HSE06 ΔSCF on r2SCAN geometries gives a Zn atom (neighbours O at 1.93, 1.96, 1.96 and 2.11 Å; nearest metal Ga at 2.93 Å) in low-density amorphous InGaZnO4 (5.24 g/cm³) (melt-quench model no. 8, without defects) (remark: not checked against measurements; a learned potential made the glass) a Zn 2p XPS binding energy shift vs. the mean over Zn atoms in the defect-free film of 0.04 eV.